Q: What does MACE-MPA-0 (machine-learned potential) give for ScWN₃ in #11?
A: The cell volume per atom is 13.8 Å³/atom.

Task: estimate the r2SCAN result for Ba₄Sr₂Ca₃ in #12.
Answer: cell volume per atom 55.5 Å³/atom

Task: estimate the r2SCAN result for InGa₃ScAlN₆ in #146.
Answer: cell volume per atom 12.3 Å³/atom

Q: What does vdW-DF2 give for Mg3ZnC4N8 in R-3m?
A: The cell volume per atom is 11.4 Å³/atom.

Task: estimate the r2SCAN result for ordered Zr₀.₅Ti₀.₅GeO₄ in #82.
Answer: cell volume per atom 10.0 Å³/atom

Q: What does rev-vdW-DF2 give for Zr2SnS2Se4 in Cm?
A: The cell volume per atom is 24.5 Å³/atom.

Task: estimate the EAM (force field) result for Fe₃Co₂Pt₄ in #12.
Answer: cell volume per atom 12.6 Å³/atom

Q: What does PBEsol give for FeRuAg₂O₈ in #82?
A: The cell volume per atom is 11.9 Å³/atom.

Q: What does PET-OMat-S (machine-learned potential) give for Pt₄AuCu in #123?
A: The cell volume per atom is 15.4 Å³/atom.

Q: What does r2SCAN give for V₄C₂PS in #187?
A: The cell volume per atom is 11.1 Å³/atom.

Q: What does PET-OMat-S (machine-learned potential) give for ordered Hf₀.₅Zr₀.₅TiTe₃ in #6?
A: The cell volume per atom is 26.6 Å³/atom.

Task: estimate the WC result for SrCaCo4N4 in I422.
Answer: cell volume per atom 14.1 Å³/atom